Calculated properties

compound  space group  system  method  average lattice parameter a referred to the host unit cell [Å]
Cu  Fm-3m  ordered substitutional alloy with Ga occupying 1/16 of the Cu sites, neutral Cu15Ga cell, space group Im-3m  r²SCAN  3.592
TiN  Fm-3m  ordered substitutional alloy with Sc occupying 1/8 of the Ti sites, neutral Ti7ScN8 cell of symmetry Fm-3m  r²SCAN  4.260